First-principles data

α-cristobalite SiO2(101) with 4.9 NH2 per nm², etch step (*O)SiF3 + HF(g) + H2O(g) → *OH + H2O(g) + SiF4(g) (HF breaking the last Si-O back bond, with H2O as the proton's relay; once the site has reacted with 2 HF), 1.63 nm² surface cell by HSE06-D3(BJ)//r2SCAN+rVV10 with a ωB97M-V cluster correction (remark: not checked against measurements; a better way to the gas may need less; the surface is metastable, as it has a lower form) -> desorption energy E_des of both gas-phase products 0.86 eV
hydroxylated monoclinic ZrO2(001) slab with 7.5 bridging OH per square nanometre, etch step *Zr + *OH + HF(g) + NH3(g) → *Zr-F + H2O(g) + NH3(g) (HF turning OH into H2O, with NH3 as the proton's relay), 1.07 nm² surface cell by rev-vdW-DF2//r2SCAN+rVV10 (remark: not checked against measurements; a better way to the gas may need less; the product is barely a minimum) -> desorption energy E_des of both gas-phase products 1.72 eV